Q: What does r²SCAN give for Zr₂Pd₂Cu₂InAl (space group P4̄m2, tetragonal)?
A: The unscreened free-carrier plasma energy ħω_p is 3.67 eV, the lowest bare plasma energy over all polarisations is 3.55 eV, the position of the lowest plasmon resonance is 13.79 eV, the plasmonic quality factor −ε_1/ε_2 at 633 nm is 0.01, the solar absorptance α_s (opaque) is 49 % and the daylight transmittance of a 10 nm film is 36 %.

Q: What does r²SCAN give for Cs2TlCd2F7 (space group I4/mmm)?
A: The E_hull is 26 meV atom⁻¹, the cohesive energy per atom is 3.54 eV/atom, the theoretical density is 5.91 g/cm3 and the formation energy per atom including spin-orbit coupling is -2.544 eV/atom.

Q: What does r²SCAN give for Y₂Ag (space group Cmcm, orthorhombic)?
A: The shear modulus is 29.9 GPa, the tensile modulus is 76.2 GPa, the ν is 0.27, the theoretical density is 5.90 g/cm3, the bulk modulus (K) is 56.1 GPa and the A_U is 0.12.

Q: What does r²SCAN give for Ca6PdPt2 (space group Immm)?
A: The formation energy is -0.7 eV/atom.

Q: What does r²SCAN give for Zr₂AuAl₂ (space group P4/mbm, tetragonal)?
A: The density of states at the Fermi level is 0.27 per eV per atom.

Task: estimate the r2SCAN+U+rVV10 result for KAg₂VCl₆ (space group R3, rhombohedral).
Answer: V magnetic moment 1.76 μ_B

Q: What does r²SCAN give for Mg₃Ga₄Al₂ (space group C2/m, monoclinic) (remark: metallic, and in good metals electrons carry most of the heat)?
A: The B/G is 2.52, the speed of sound (longitudinal) is 4.83 km/s, the transverse acoustic velocity is 2.46 km/s, the v_m is 2.75 km/s, the Debye temperature is 305 K and the minimum lattice thermal conductivity κ_min is 0.75 W/m-K.

Q: What does r²SCAN give for Pd5Al2 (space group Ibam)?
A: The unscreened free-carrier plasma energy ħω_p is 4.61 eV, the lowest bare plasma energy over all polarisations is 4.35 eV, the position of the lowest plasmon resonance is 15.95 eV, the plasmonic quality factor −ε_1/ε_2 at 633 nm is 0.29, the solar absorptance α_s (opaque) is 36 % and the daylight transmittance of a 10 nm film is 27 %.

Q: What does r²SCAN give for Fr2NaGdF6 (space group Fm-3m)?
A: The formation energy is -3.5 eV/atom.

Task: estimate the r2SCAN+U result for CuTcO₄Br (space group C2/m, monoclinic).
Answer: electron occupation of the 4p subshell per bromine atom 5.2 and VBM-referenced center of mass of the occupied Br 4p partial DOS -1.90 eV

Q: What does r2SCAN+rVV10 shifted to the HSE06 gap give for Sc₂Br₃Cl (space group C2/m, monoclinic)?
A: The static refractive index n(0) is 2.85, the optical dielectric constant is 8.11, the optical constant n at 589 nm is 2.35, the optical birefringence (λ → ∞) is 1.498, the birefringence at 589 nm is 1.046 and the direct-transition absorption onset at α = 1 × 10⁴ cm⁻¹ is 0.96 eV.

Q: What does r²SCAN give for NbPN₃ (space group Amm2, orthorhombic)?
A: The electron occupation of the 4d subshell per niobium atom is 3.2, the mean energy of the filled niobium 4d states measured from the Fermi level is -4.21 eV, the electron occupation of the 3p subshell per phosphorus atom is 1.2, the mean energy of the filled phosphorus 3p states measured from the Fermi level is -7.72 eV, the electron occupation of the 2p subshell per nitrogen atom is 4.2 and the mean energy of the filled nitrogen 2p states measured from the Fermi level is -5.11 eV.

Q: What does r²SCAN give for Sr₂HfTaO₆ (space group Fm3̄m, cubic)?
A: The plasma energy ħω_p is 3.71 eV, the √⟨v_F²⟩ is 5.89 ×10⁵ m/s and the interconnect figure of merit ρλ is 21.1 ×10⁻¹⁶ Ω m².

Q: What does r²SCAN give for Ba₃Zn₂In (space group P4/mmm, tetragonal)?
A: The L* (CIELAB colour) is 83, the CIELAB red-green coordinate a* is -1, the b* is -3 and the chroma C* is 3.

Q: What does r2SCAN+rVV10 give for SbAsTe₃ (space group Pnma, orthorhombic)?
A: The electron occupation of the 4p subshell per arsenic atom is 3.0, the VBM-referenced center of mass of the occupied As 4p partial DOS is -4.11 eV, the electron occupation of the 5s subshell per tellurium atom is 1.9, the VBM-referenced center of mass of the occupied Te 5s partial DOS is -11.01 eV, the electron occupation of the 5p subshell per tellurium atom is 4.2 and the VBM-referenced center of mass of the occupied Te 5p partial DOS is -2.59 eV.

Task: estimate the r²SCAN result for Ca₂Ga₂SiO₆(OH)₂ (space group I4̄2m, tetragonal).
Answer: average Bader charge of Ca 1.63 e, average Bader charge of Ga 1.96 e, average Bader charge of H 0.56 e, average Bader charge of Si 3.32 e and average Bader charge of O -1.45 e

Task: estimate the r²SCAN result for SrCaSi₂ (space group Amm2, orthorhombic).
Answer: cell volume per atom 26 Å3/atom

Task: estimate the r²SCAN result for Sc₆FeRh₅ (space group Immm, orthorhombic).
Answer: bulk modulus B 141 GPa

Task: estimate the r²SCAN result for defect chalcopyrite ZnAl₂Se₄.
Answer: mean Bader basin volume V_Bader of Zn 14.7 Å3, mean Bader basin volume V_Bader of Al 6.3 Å3 and mean Bader basin volume V_Bader of Se 35.5 Å3

Task: estimate the r²SCAN result for RuO₃ (space group P6₃22, hexagonal).
Answer: unscreened free-carrier plasma energy ħω_p 2.41 eV, lowest bare plasma energy over all polarisations 1.95 eV, position of the lowest plasmon resonance 4.09 eV, width of the transparency window above the plasmon 0.00 eV, plasmonic quality factor −ε_1/ε_2 at 633 nm 0.40 and solar absorptance α_s (opaque) 39 %

Q: What does r²SCAN give for Rb₃Li₂GaMo₄O₁₆ (space group I4̄2d, tetragonal)?
A: The density of states effective mass for electrons is 2.6 m0, the effective conduction band density of states (300 K) is 1e+20 per cm³, the energy offset of the second conduction band from the first is 0.09 eV, the hole effective mass m_h* is 41 m0, the hole density-of-states effective mass is 26 m0 and the VB effective density of states at room temperature is 3.3e+21 per cm³.

Q: What does r²SCAN give for Cs₅AcO₄ (space group C2/m, monoclinic)?
A: The r2SCAN band gap before spin-orbit correction is 1.56 eV.

Task: estimate the r²SCAN result for KCuTiSe₃ (space group P2₁/m, monoclinic).
Answer: E_hull 6 meV atom⁻¹, cohesive energy per atom 3.99 eV/atom and theoretical density 4.57 g/cm3

Q: What does r²SCAN give for LiEu2(CN2)Br3 (space group Fd-3m)?
A: The d ln M/d ln V is 0.01 and the bulk modulus (K) is 42.3 GPa.